Calculated properties

r²SCAN+rVV10//rev-vdW-DF2 gives the reaction Ru(PhEt)(chd)* → Ru(cyclo[CH2CHCHCHCHCH])(PhEt)* + H* on Ru(10-15) (PhEt: ethylbenzene, chd: 1,3-cyclohexadiene) (remark: the same calculation in rev-vdW-DF2 missed its lab check) an energy of the transition state relative to the gas-phase reactant of -5.90 eV.
r²SCAN+rVV10//rev-vdW-DF2 gives MoOCl4* → MoOCl3* + Cl* on Mo(110) precovered with 7.1 CH3/nm² (surface cell area 1.12 nm²) (remark: the same calculation in rev-vdW-DF2 missed its lab check on clean surfaces' barriers; the barrier may be too high, as the path starts above the reactants' lowest state; the layer rearranges into a higher form than its reference, and a lower one may exist) an energy of the transition state relative to the gas-phase reactant of -2.90 eV.